Task: estimate the r2SCAN+rVV10 result for Ga$_{2}$FeO$_{4}$ [Fd$\bar{3}$m, cubic].
Answer: enthalpy of formation -1.91 eV atom⁻¹

Q: What does PBE give for Ga$_{2}$Eu [Imma, orthorhombic]?
A: The mass per unit volume is 7.22 g/cm^3, the formation energy with respect to competing phases is -30 meV atom⁻¹, the cohesive energy is 2.97 eV atom⁻¹ and the density of states at the Fermi level is 0.62 per eV per atom.